Computed values

Crystal	Symmetry	Theory	ρλ along the c-axis [10⁻¹⁶ Ω m²]
Li (lithium)	R-3m	DFT (PBEsol)	9.368
AlNi	P4/mmm	PW91	7.312